Computed values

pristine Ru(0001), surface Ru atom (bonded to 9 Ru, and to Ta of the adsorbate; level with the adsorbate-free surface's top heavy atom) beside intact adsorbed Ta(NMe2)5, 0.99 nm⁻² coverage
functional: RPBE ΔSCF on r2SCAN+rVV10 geometries
remark: its lab check passed, but had no case like this; at best metastable, as a reacted form is lower
core-level Ru 3d5/2 binding energy (from the Fermi level, calibrated to one measured line): 279.49 eV
core-level Ru 3d5/2 binding-energy shift (relative to the substrate's own line): -0.50 eV

bare RuAl(110), surface Ru atom (bonded to 6 Al and 4 Ru, and to 2 Cl of the adsorbate; 0.2 Å above the adsorbate-free surface's top heavy atom) beside reacted SnCl4 (split into Cl2Sn (on Ru) and 2 × Cl (on Al and Ru)), coverage 1.00 per nm²
functional: r2SCAN ΔSCF on r2SCAN+rVV10 geometries
remark: its lab check passed, but had no case like this; its calibration, in a metal, may not carry over; other products may be lower
core-level Ru 3d5/2 binding energy (from the Fermi level, calibrated to one measured line): 278.87 eV